First-principles data

Crystal  Symmetry  Theory  Remark  Magnetization M [μB per atom]
Bi6CaY5  C2/m  r2SCAN+rVV10  -  0.00
CdKSb  P63/mmc  r2SCAN+rVV10  -  0.00
Hf4O32PbSr23  Cmmm  DFT (r2SCAN)  -  0.00
Hf4AgZn  P4/mmm  DFT (r2SCAN)  -  0.00
AlHf4Re3  Pmmm  DFT (r2SCAN)  -  0.00
Sb4Zr5  P63/mcm  r2SCAN+rVV10  -  0.00
manganese bismuth telluride (Bi2MnTe4)  R-3m  rev-vdW-DF2  -  0.00
F10K4Zn3  I4/mmm  r2SCAN+rVV10  -  0.00
W2GaC  P63/mmc  DFT (r2SCAN)  -  0.00
F6Mn2Pb  Pnma  r2SCAN+U  -  0.00
Ca2Ru3O8  C2/m  DFT (r2SCAN)  -  0.00
Br4S9V4  P4/nmm  DFT (r2SCAN)  -  0.00
Bi7O44SbTi16  P1  r2SCANh  -  0.00
In32P31S  P-43m  r2SCAN+rVV10  -  0.00
CdLa2Ni2  Cmmm  DFT (r2SCAN)  -  0.00
Ag4CdSm  F-43m  DFT (r2SCAN)  4f moments left out  0.00
Cd2GaN4P  I-4  hybrid DFT (HSE06)  -  0.00
ordered Ga0.2Al0.8Sb  R3m  r2SCAN+rVV10  -  0.00
Ho12Si5S28  P1  hybrid DFT (HSE06)  4f moments left out  0.00
ordered Mg0.125Cd0.875AlSbTe  P1  HSEsol  -  0.00
Mg8O32P8Sr3Y  P3  PBE0  the magnetic order is undecided  0.02
Ca26O27Sr  Fm-3m  r2SCAN0  -  0.00
Co2Ge7Sm3  Cmmm  DFT (r2SCAN)  4f moments left out  0.00
Al35N36Pd  P3m1  DFT (r2SCAN)  -  0.00
Ba12Ga3O4  Im-3  r2SCAN+rVV10  -  0.00
Ag8Al7O16Sb  P1  r2SCANh  -  0.00
Bi8Ga15NiP8  C2  r2SCAN+rVV10  -  0.00
Pb7CuSn24Te32  R3m  DFT (r2SCAN)  -  0.00
GaO4V2  I41/amd  DFT (r2SCAN)  -  0.00
F6PdZr  R-3  r2SCAN+rVV10  -  0.00
CdCsTe3Tm  Cmcm  r2SCAN+rVV10  4f moments left out  0.00
SrZr2Rh3  P4/mmm  DFT (r2SCAN)  -  0.00